First-principles data

[SevenNet-0 (machine-learned potential)] CoPt2RuSi4 (space group Pm): ΔHf = -0.66 eV per atom
[rev-vdW-DF2] WTaS4 (space group P-6m2): ΔHf = -1.07 eV per atom